| Compound | Case | Functional | Remark | Energy of mixing from TaS2 and WS2 as such sheets [meV/atom] |
|---|---|---|---|---|
| TaWS4 | free-standing 2D crystal | SevenNet-l3i5 (machine-learned potential) | doubtful: the cell and its end members may not have kept one structure | 16.30 |
| TaW3S8 | free-standing 2D crystal | DFT-PBEsol | doubtful: it includes the strain energy of another functional's geometry | 12.04 |